r2SCAN meta-GGA run on beta-silicon nitride, complex of a C dopant on a Si site and H in an interstitial position (C_{Si}–H_{i}), overall spin moment 1 μB when the defect charge is 0, 0 μB when it is -1, metastable arrangement when it is -1 (remark: one charge is never the lowest (negative U); it has rearranged away from the named sites; such values missed their lab check) finished: spectral width of the emission at T = 0 K (h⁺ capture, initial q = -1) = 0.57 eV
DD-r2SCAN run on 4H-SiC [P63mc], interstitial Si, net spin 0 μB at charge +4 and 1 μB at charge +3, in a metastable form at charge +3 (remark: one charge is never the lowest (negative U); an unsure charge correction; such values missed their lab check) finished: 0 K emission peak width (FWHM) for capture of a CBM electron by the +4 charge state = 0.32 eV, spectral width of the emission at T = 0 K (h⁺ capture, initial q = +3) = 0.47 eV
HSE06 hybrid DFT run on monoclinic gallia, Ag dopant on a Ga site (Ag_{Ga}), 6-fold O-coordinated Ga site, mean distance 2.00 Å, total magnetic moment 2 μB for q = 0 and 1 μB for q = -1 (remark: such values missed their lab check) finished: 0 K emission peak width (FWHM) for capture of a CBM electron by the 0 charge state = 0.53 eV
HSE06 hybrid DFT run on baddeleyite-type hafnium dioxide, N dopant on an O site (N_{O}), oxygen site having 3 hafnium neighbours, mean distance 2.08 Å, excess of spin-up over spin-down worth 1 μB at charge +2 and 0 μB at charge +1, charge +1 relaxed to a metastable form (remark: it has rearranged away from the named sites; one charge is never the lowest (negative U); such values missed their lab check) finished: 0 K emission peak width (FWHM) for capture of a CBM electron by the +2 charge state = 0.45 eV
HSE06 hybrid DFT run on zinc blende SiGe, Pd dopant on a Si site (Pd_{Si}), atomically ordered alloy, net magnetization 0 μB/cell (q = 0), 1 μB/cell (q = -1) (remark: the same atoms are lower as another defect; the spin is unsure; such values missed their lab check) finished: 0 K emission peak width (FWHM) for capture of a CBM electron by the 0 charge state = 0.07 eV
DD-r2SCAN run on GaN (gallium(III) nitride), Ir in an interstitial position (Ir_{i}), overall spin moment 0 μB when the defect charge is +3, 1 μB when it is +2, metastable arrangement when it is +2 (remark: one charge is never the lowest (negative U); such values missed their lab check) finished: spectral width of the emission at T = 0 K (h⁺ capture, initial q = +2) = 0.47 eV
HSE06 hybrid DFT run on alpha-quartz silicon dioxide, Pt dopant on a Si site (Pt_{Si}), overall spin moment 1 μB when the defect charge is -1, 0 μB when it is -2, metastable arrangement when it is -2 (remark: such values missed their lab check) finished: 0 K emission peak width (FWHM) for capture of a CBM electron by the -1 charge state = 0.58 eV
DD-r2SCAN run on Si (silicon), Ti in an interstitial position (Ti_{i}), total spin moment of 3 μB in the +1 charge state and 2 μB in the 0 charge state (remark: this level is far from its measurements; such values missed their lab check) finished: 0 K emission peak width (FWHM) for capture of a CBM electron by the +1 charge state = 0.07 eV, spectral width of the emission at T = 0 K (h⁺ capture, initial q = 0) = 0.09 eV
HSE06 hybrid DFT run on diamond (carbon), complex of a substitutional Ge atom and the vacancy (Ge_{C}–V_{C}), total spin moment of 2 μB in the 0 charge state and 1 μB in the -1 charge state (remark: such values missed their lab check) finished: 0 K emission peak width (FWHM) for capture of a CBM electron by the 0 charge state = 0.18 eV, spectral width of the emission at T = 0 K (h⁺ capture, initial q = -1) = 0.18 eV
DD-r2SCAN run on HfZrO4 (HZO) [Pc, monoclinic], Pt dopant on a Hf site (Pt_{Hf}), overall spin moment 1 μB when the defect charge is -1, 0 μB when it is -2, metastable arrangement when it is -2 (remark: one vibration describes it poorly; the host also self-traps holes; such values missed their lab check) finished: spectral width of the emission at T = 0 K (h⁺ capture, initial q = -2) = 0.48 eV
r2SCAN meta-GGA run on diamond-cubic Ge [Fd-3m], Au on Ge's site, net spin 1 μB at charge 0 and 0 μB at charge -1 (remark: the spin is unsure; depends on the cell's size; such values missed their lab check) finished: 0 K emission peak width (FWHM) for capture of a CBM electron by the 0 charge state = 0.05 eV, spectral width of the emission at T = 0 K (h⁺ capture, initial q = -1) = 0.04 eV